Simulation summary

Within r2SCAN meta-GGA, the 60° perfect dislocation in ZnS (zinc sulphide) (F-43m, no. 216) (dislocation with b = 1/2⟨110⟩ lying along ⟨110⟩ in the (111) slip plane, lowest-lying core structure located, periodic dipole model, 18 Å between cores) (remark: not checked against measurements) is found to have a smallest bond angle in the sulfur-core dislocation structure of 81 deg, a maximum bond angle at the S core of 136 deg, a (ΔV/V_bulk)_min of the atomic Voronoi cells at the S core of -5.6 % and a most positive relative deviation of an atom's Voronoi cell volume from its bulk value at the S core of 15.8 %.